1. Mn-doped polar orthorhombic HfO2 (Pca2₁) with Mn on 3.12% of cation sites and charge-compensating vacancies on 1.56% of O sites, unstressed, one Hf31MnO63 special quasi-random structure, single-domain, long axis labelled 1, positive 3 along the polarization relative to the fluorite parent phase: PBEsol (remark: not checked against measurements) piezoelectric tensor component d33 -1.7 pm/V, piezoelectric tensor component d31 -2.5 pm/V, piezoelectric tensor component d32 -2.1 pm/V, piezoelectric tensor component d15 -2.6 pm/V, piezoelectric tensor component d24 7.6 pm/V, d33,f piezo coefficient of a clamped thin film (c-axis direction) -3.22 pm/V
2. orthorhombic N5Ta3, P dopant on a N site, 8f Wyckoff site, 4 Ta neighbours at a mean 2.12 Å, Δμ_P = -0.37 eV, Δμ_N = -1.02 eV: r2SCAN with HSE06 band edges (remark: an unsure finite-size correction; not checked against measurements) defect formation energy ΔHD,q (q = +6, EF = EV) -6.08 eV
3. asymmetric 52.2° grain boundary (5 -11 3)/(-5 -9 7) (Σ31) in fluorite NiSi2: LAK + Landauer transport (remark: the same calculation in r2SCAN missed its lab check on pure metals' clean boundaries) specific resistance 4.19 fΩ m², mean electron reflection probability for incidence from the (5 -11 3) grain 68.5 %, mean electron reflection probability for incidence from the (-5 -9 7) grain 69.6 %, Landauer conductance per unit cross-sectional area 0.1648 ×10¹⁵ S/m²
4. amorphous In-Ga-Zn oxide (In:Ga:Zn = 5:1:3), O atom (neighbours Ga at 1.83 Å (which has 5 O), In at 2.10 Å (5 O), In at 2.16 Å (4 O); 3.34 Å from the defect) at an O vacancy (charge 0; the missing O was bonded to 3 In and 1 Zn; nearest metals In at 1.7 Å, In at 1.8 Å, In at 2.7 Å, Zn at 2.7 Å and In at 3.6 Å), 1 eV broadening, energy scale calibrated to ZnO's measured peak: r2SCAN with a full core hole (remark: such values missed their lab check; a learned potential made the glass) leading-edge position of the O K-edge XAS at σ_abs = 0.25 Mb 531.64 eV, centroid energy of the O K-edge absorption spectrum between 528 and 548 eV 538.47 eV, O K-edge NEXAFS peak position (1st of 3) 536.0 eV, E_peak (O K-edge XAS, 2nd of 3 peaks) 538.4 eV, O K-edge absorption peak energy (3rd of 3 peaks) 544.9 eV